HSE06 gives cesium ruthenate(VI) (Pnma) a computed smallest direct band-gap energy E<sub>g</sub>,dir of 2.68 eV. r²SCAN+rVV10 predicts that SbSiTe3 (R-3, rhombohedral) has a compression modulus of 24 GPa. the Wannier-Mott model (on r²SCAN's masses and permittivity) predicts that orthorhombic dicalcium germanide (remark: by the Wannier-Mott model) has a computed electron–hole binding energy counted in the optical gap E<sub>opt</sub> of 0.01 eV. HSE06 gives topaz (Al<sub>2</sub>F<sub>2</sub>O<sub>4</sub>Si) a computed band gap E<sub>g</sub> of 8.08 eV. r2SCAN predicts that the O<sub>8</sub>Si<sub>2</sub>V<sub>3</sub>(120) surface (Cmce) (remark: may be polar) has an E<sub>surf</sub> of 1.58 J m⁻². OFR2 gives Cr3Si-type Mo<sub>3</sub>Sn a volumetric mass density of 10.34 g/cm³ and a DOS at the Fermi level of 0.57 per eV per atom. G0W0 from r²SCAN predicts that K<sub>2</sub>Mg<sub>2</sub>O<sub>7</sub>Si<sub>2</sub> (P-31m) has a computed difference between the direct and fundamental G0W0 band gaps without excitonic effects of 0.00 eV. r²SCAN+U predicts that CrF<sub>6</sub>K (R-3) (remark: the magnetic order is undecided) has a maximum on-site magnetic moment of 0.87 μ_B, a saturation magnetisation μ_0M_s of 0.11 T and an energy by which FM order is favored over the best competing order of 0.0 meV per magnetic atom. r2SCAN gives Ru<sub>7</sub>Ta (P-6m2) a shear modulus of 162.4 GPa and an elastic modulus (E) of 415 GPa. r2SCAN gives HfSiV (P4/nmm) a compression modulus of 171 GPa. HSE06+D3 predicts that Cd<sub>2</sub>STe (P-4m2) has a formation energy from the elements of -0.57 eV per atom. r²SCAN+U predicts that CaFeLaO<sub>6</sub>Sb (P1) has a shear modulus of 58 GPa and an elastic modulus (E) of 154 GPa.